Computed values

r2SCAN gives TaNbSnO6 (C2) (remark: doubtful) an average electron effective mass of 1.62 mₑ.
r2SCAN gives AgCuGa2TeSe3 (P1, triclinic) an average electron effective mass of 0.08 mₑ.
r2SCAN gives ordered Ba2Si0.5Ge0.5Te4 (Pm, monoclinic) (remark: doubtful: two programs disagree under PBEsol) an average electron effective mass of 0.67 mₑ.
AK13 predicts that MgBe5NiO8 (Immm) has an average electron effective mass of 1.18 mₑ.
rev-vdW-DF2 gives CsK3Na4Se2Te2 (I4mm) an average electron effective mass of 0.23 mₑ.
PBEsol predicts that BeIn2GeN4 (I-42m) has an average electron effective mass of 0.12 mₑ.
r2SCAN+D3(BJ)-ATM+SOC predicts that SiSbSe3 (R-3, rhombohedral) has an average electron effective mass of 0.18 mₑ.
HSE06+D3 predicts that a sheet of YZnPS (R-3m, rhombohedral) (N = 2 layers) has an average electron effective mass of 0.28 mₑ.
HSE06 predicts that LuTeH (P-6m2, hexagonal) has an average electron effective mass of 0.28 mₑ.
LDA gives ordered GeS0.25Se0.5Te0.25 (Pm, monoclinic) an average electron effective mass of 0.24 mₑ.
HSE03+SOC gives HfTeSe4 (C2/m, monoclinic) (remark: doubtful) an average electron effective mass of 0.15 mₑ.
r2SCAN+D3(BJ) gives Hf5SSe9 (Cm) (remark: doubtful) an average electron effective mass of 0.51 mₑ.
PBEsol gives BeZnGe2N4 (Ama2, orthorhombic) an average electron effective mass of 0.22 mₑ.
rVV10 predicts that SbSeCl (P21/m) has an average electron effective mass of 0.28 mₑ.
PBEsol predicts that TlHgInBrCl5 (P1, triclinic) has an average electron effective mass of 0.67 mₑ.
LDA predicts that MgCu2SiS2TeSe (Cm, monoclinic) has an average electron effective mass of 0.17 mₑ.
HISS predicts that Rb2SrSn2Se4 (C2/m) has an average electron effective mass of 0.33 mₑ.
r2SCAN+D3(BJ) predicts that Ca2ZnO3 (Cmc21, orthorhombic) has an average electron effective mass of 0.42 mₑ.
PBEsol predicts that Ag3CdHg2P3S12 (C2, monoclinic) has an average electron effective mass of 0.26 mₑ.
PBEsol+D3(BJ) gives NaTePO5 (P-1) an average electron effective mass of 1.30 mₑ.
N12 gives CaMgAgInSe4 (I-4, tetragonal) an average electron effective mass of 0.18 mₑ.
GLLB-SC gives GeI2 (P63mc, hexagonal) an average electron effective mass of 0.32 mₑ.
HLE16 gives a sheet of chloromagnesite (MgCl2) (N = 2 layers) an average electron effective mass of 0.53 mₑ.
LDA+U gives PbMnBr4 (P2/m, monoclinic) an average electron effective mass of 0.49 mₑ.